First-principles data

When GaInFe16 (space group #12) is calculated with PET-OMat-S (machine-learned potential), the ΔE_mix vs. I4/mmm Fe8Ga and I4/mmm Fe8In is 5.399 meV atom⁻¹.